DFT results

At the MEAM (force field) level, Co3Fe4Mn (Pm, No. 6) (under uniaxial strain of -1% in the [001] direction) shows a strain-induced change in total energy of 0.096 meV/atom and an axial stress under uniaxial loading (tensile positive) of -0.814 GPa.
At the GFN1-xTB (tight binding) level, GeSi5Sn2 (Cm, No. 8) (uniaxial [100] strain of +2%, laterally clamped) shows a strain-induced change in total energy of 3.571 meV/atom and an axial stress under uniaxial loading (tensile positive) of 2.326 GPa.
According to GFN1-xTB (tight binding), In7PAs6 (R3) (-1.5% biaxial strain in the (11-20) plane) has a strain-induced change in total energy of 2.799 meV/atom and a mean biaxial stress (tension positive) of -1.065 GPa.
At the DFT-PBE level, MoN2W (P3m1, No. 156) (biaxially strained by +0.75% in the (0001) plane) (remark: doubtful) shows a strain-induced change in total energy of 2.071 meV/atom.